Formula, Symmetry, Theory, Plasma frequency [eV], Rms Fermi velocity [×10⁵ m/s], Resistivity times mean free path [×10⁻¹⁶ Ω m²], Lowest plasma frequency [eV], Highest plasma frequency [eV], Resistivity times mean free path along best axis [×10⁻¹⁶ Ω m²]
La3Pd8Cu, R3m, DFT (r2SCAN), 1.97, 2.77, 39.1, 1.67, 2.10, 34.9
IrRhNiSc, "Pmmm, orthorhombic", DFT (r2SCAN), 5.64, 4.37, 7.16, 5.22, 6.05, 6.20
In4TiSc3, "P4/mmm, tetragonal", DFT (r2SCAN), 3.69, 4.97, 20.1, 2.27, 4.23, 15.6
La3Rh2Pd2Ge4, Immm, DFT (r2SCAN), 3.49, 4.09, 17.5, 2.76, 3.91, 13.0
BaIr2Si2, P21/c, DFT (r2SCAN), 2.34, 3.76, 35.7, 1.53, 3.15, 20.4
SrCuGe2, Cmcm, DFT (r2SCAN), 4.59, 7.14, 17.8, 2.76, 5.63, 12.1
AlZn2La2, "Cmmm, orthorhombic", DFT (r2SCAN), 3.99, 3.98, 13.3, 3.60, 4.60, 9.69
FeTiC, "P-62m, hexagonal", DFT (r2SCAN), 2.72, 2.41, 18.1, 1.35, 4.30, 7.76
Cs2CdF5, P4/mmm, DFT (r2SCAN), 0.69, 1.04, 125, 0.45, 1.00, 76.5
Cu2TaZrGe4, "P4mm, tetragonal", DFT (r2SCAN), 3.37, 6.32, 28.4, 1.76, 3.93, 21.3
Ti4YN6, "Cmcm, orthorhombic", DFT (r2SCAN), 2.50, 3.96, 34.8, 1.19, 3.81, 15.8
HfAuB, Cmcm, DFT (r2SCAN), 4.40, 6.90, 18.3, 2.21, 5.44, 11.7
Zn8Au6Ge, "R-3, rhombohedral", DFT (r2SCAN), 5.01, 8.19, 17.4, 4.18, 5.37, 15.8
RhZr, "Cmcm, orthorhombic", DFT (r2SCAN), 3.90, 5.16, 17.3, 2.37, 5.12, 10.3
FeZr2Sb, "P2_1/m, monoclinic", DFT (r2SCAN), 1.93, 2.08, 30.4, 1.47, 2.30, 21.5
La2Pt5B, I4mm, DFT (r2SCAN), 4.20, 7.68, 22.2, 2.42, 4.86, 16.9
La5Sb2NSe, "P4/mmm, tetragonal", r²SCAN+rVV10, 2.86, 3.43, 22.5, 1.75, 3.28, 18.0
SnFe2Sc6, "Immm, orthorhombic", DFT (r2SCAN), 1.62, 1.68, 35.3, 1.20, 2.02, 23.1
NiCo2Ca4C5, "C2/m, monoclinic", DFT (r2SCAN), 1.40, 1.76, 52.4, 0.37, 2.27, 21.1
Co2Ca2Ge2C, "C2/m, monoclinic", DFT (r2SCAN), 2.70, 3.32, 24.3, 1.63, 3.74, 12.6
Bi4Mg2ScBa2, "C2/m, monoclinic", r²SCAN+rVV10, 2.30, 6.53, 65.5, 0.84, 3.75, 26.4
C14 Laves phase Tc2Y, -, DFT (r2SCAN), 3.87, 2.91, 11.6, 3.52, 4.04, 11.0
VNiRh2, P4/mmm, DFT (r2SCAN), 4.35, 4.41, 12.5, 3.89, 4.56, 11.5
CuPtYGe2, "I-4m2, tetragonal", DFT (r2SCAN), 5.24, 7.52, 13.8, 4.67, 6.23, 9.82